Compound, Symmetry, Case, Functional, Remark, Result, measured
ZnCd₃CaTe₅, "R3m, #160", -, DFT (r2SCAN), -, CBM effective mass 0.13 m0, -
ordered AlP₀.₆Sb₀.₄, "R3m, #160", "biaxial ε_∥ = -1.5%, (101̄0) plane", r2SCAN+D3(BJ), -, strain-induced change in total energy 5.219 meV atom⁻¹; avg. in-plane stress (+ = tension) -2.389 GPa, -
Sc6WO12, R-3, -, hybrid DFT (HSE06), -, ΔH_f -3.43 eV per atom, formation enthalpy -6577.2 kJ/mol
NiCu₅Pt₂, "I4/mmm, #139", "+2% biaxial strain in (100), no Poisson relaxation", DFT (PBEsol), doubtful: two programs disagree under PBEsol, strain-induced change in total energy 13.33 meV atom⁻¹, -
Ga2Al2As2PSb, P2, -, DFT-LDA, -, mixing enthalpy with respect to Cmm2 Ga₂Al₂As₃Sb and Cmm2 Ga₂Al₂P₃Sb 2.671 meV atom⁻¹; hole effective mass m_h* harmonically averaged over directions 0.155 m0; isotropic shear modulus μ (Hill approximation) 42.22 GPa; Young's modulus (Voigt–Reuss–Hill average) 105.8 GPa; highest Γ-point phonon frequency of the simulation cell 395.7 cm⁻¹; Poisson's ratio (Voigt–Reuss–Hill average) 0.253, -
Hf4AlB2Te, P-6m2, -, DFT (r2SCAN), -, density of states within about 0.2 eV of the Fermi energy 0.422 states/eV per atom, -
CuRh₂ScB, "P4/mmm, #123", -, DFT (PBEsol), -, density of states within about 0.2 eV of the Fermi energy 0.334 states/eV per atom; isotropic shear modulus μ (Hill approximation) 44.64 GPa; Young's modulus (Voigt–Reuss–Hill average) 124.3 GPa; single-crystal elastic constant C11 386.0 GPa; single-crystal elastic constant C12 134.5 GPa; single-crystal elastic constant C13 88.69 GPa, -
RuW₂, "P4/mmm, #123", -, WC, -, density of states within about 0.2 eV of the Fermi energy 1.163 states/eV per atom, -